Computed values

| Formula | Space group | Theory | Remark | Result |
|---|---|---|---|---|
| MnPtPaO6 | C2/c | DFT-r2SCAN | - | volume 12.0 Å³ per atom |
| monoclinic NbO6PuSr2 | C2/m | DFT-r2SCAN | - | magnetisation 0.40 T |
| orthorhombic BiInPd2 | Pbcm | DFT-r2SCAN | - | plasma frequency 4.56 eV; rms Fermi velocity 6.61 ×10⁵ m/s; resistivity times mean free path 17.0 ×10⁻¹⁶ Ω m²; lowest plasma frequency 4.35 eV; highest plasma frequency 4.74 eV; resistivity times mean free path along best axis 16.2 ×10⁻¹⁶ Ω m² |
| Y3Rh2PdIn3 | P-62m | DFT-r2SCAN | - | bulk modulus 103 GPa |
| hexagonal Au3CuIn3Pd2 | P-62m | DFT-r2SCAN | - | bulk modulus 124 GPa |
| monoclinic CrIO6Rb | C2 | DFT-r2SCAN | - | gap slope with pressure -3.3 meV/GPa; calculated gap slope with log volume 0.15 eV; calculated least direct gap slope with log volume 0.13 eV; log moment slope with log volume 0.14; hydrostatic bulk modulus 45.5 GPa |
| monoclinic HoI6Na3 | C2 | r²SCAN+rVV10 | 4f levels left out | energy above hull 10 meV/atom; density 4.44 g/cm³; formation energy with spin-orbit coupling -1.498 eV/atom |
| K3Ba2UO6 | C2/m | r²SCAN+U | - | elastic constant (C44) 16.6 GPa; elastic constant (C55) 24.3 GPa; elastic constant (C66) 33.2 GPa; elastic constant (C15) 3.4 GPa; elastic constant (C25) -4.4 GPa; elastic constant (C35) -2.5 GPa |